Task: estimate the DFT (r2SCAN) result for the recoil ejection of H from the surface of silicon (111) terminated by hydrogen on each top silicon atom, then given 6.9 more hydrogen atoms per nm² (H recoil perpendicular to and away from the surface, outermost site, 1 H–Si surface bond, cell area 1.15 nm², 0 K).
Answer: hydrogen–silicon bond length to the surface before the kick 1.48 Å and QTAIM charge of the kicked H atom prior to the kick -0.62 e